Formula  Symmetry  Functional  Bulk elastic modulus [GPa]
Ba2 Hf3 O9 Sr1  P-3m1, no. 164  MACE-MPA-0 (machine-learned potential)  161
DyRuSi3  I4mm  MACE-MPA-0 (machine-learned potential)  113